First-principles data

1. Th4Si3Te2 [P-6m2]: r2SCAN meta-GGA (remark: the magnetic order is undecided) largest atomic moment 0.06 μB, magnetisation 0.03 T, lead of parallel spins over the best other order 3 meV per magnetic atom